First-principles data

| formula | case | functional | remark | C 1s binding energy (referenced to the vacuum level of the adsorbate-free surface, calibrated to one measured line) [eV] |
|---|---|---|---|---|
| aminated monoclinic HfO2(001), with 3.8 bridging NH2 and 3.8 bridging OH per nm² | C atom (bonded to 2 O, and to O of the surface) of intact adsorbed CO2, coverage 0.95 per nm² | PBEsol ΔSCF on r2SCAN+rVV10 geometries | its lab check passed, but had no case like this; the surface is metastable, as it has a lower form; at best metastable, as a reacted form is lower; less sure, as electrons probably drifted into a level that the hole pulls down | 293.38 |
| α-cristobalite SiO<sub>2</sub> (101) with silanol number α<sub>OH</sub> = 4.9 nm⁻² (single silanols) | C atom (in C4H10AlO3; bonded to 2 H, C and Al; one of 2 alike) of the adsorbed product of the step O-AlEt2* + O3 → O-AlEt(CH2CH2-OOOH)* (earlier: AlEt3 monomer binds at O-H and loses Et as C2H6), coverage 0.61 per nm² | PBEsol ΔSCF on r2SCAN+rVV10 geometries | its lab check passed, but had no case like this; the product may have lower forms | 289.26 |
| hydroxyl-terminated α-Al<sub>2</sub>O<sub>3</sub>(0001) at a bridging OH coverage of 15.3 nm⁻² | C atom (bonded to 3 H and N; one of 6 alike) of intact adsorbed Ga(NMe2)3, coverage 0.73 per nm² | r2SCAN ΔSCF on r2SCAN+rVV10 geometries | its lab check passed, but had no case like this | 289.78 |